SnMo₃S₂Se₆ [P3m1] by HSE06+D3(BJ) (remark: doubtful: it includes the strain energy of another functional's geometry) -> formation energy -0.55 eV/atom
CuGaO2 [Pm] by GGA-PBEsol -> formation energy -1.16 eV/atom